First-principles data

Crystal, Symmetry, Case, Functional, Lattice constant a [Å], Lattice constant b [Å], Lattice constant c [Å], Density [g/cm³], Mean distance to the nearest neighbour [Å], Shortest distance from Bi to its first shell of neighbours [Å]
Al4P2BiSb, Pmm2, "ε_[010] = +1.2%, uniaxial", GGA-PBEsol, 4.132, 8.366, 5.829, 4.126, 2.488, 2.670